Simulation summary

* MnF2 in I4/mcm, No. 140: DFT-PBE total magnetic moment per atom 0.00 μB/atom
* PrB2O4Cl in P-1, No. 2: r2SCAN+rVV10 (remark: 4f moments left out) total magnetic moment per atom 0.00 μB/atom
* Re6PdAl3 in P4/mmm, No. 123: DFT-PBE total magnetic moment per atom 0.00 μB/atom
* Cs2ScAgC6 in Amm2: DFT-PBEsol total magnetic moment per atom 0.00 μB/atom